Simulation summary

Au6SrBa8 (R-3, no. 148)
functional: r²SCAN+rVV10
mean Bader basin volume (Ba): 43.0 Å³
mean Bader basin volume (Sr): 21.5 Å³
mean Bader basin volume (Au): 45.4 Å³

yttrium diselenide (P21/c, no. 14)
functional: r2SCAN meta-GGA
mean Bader basin volume (Y): 15.0 Å³
mean Bader basin volume (Se): 27.4 Å³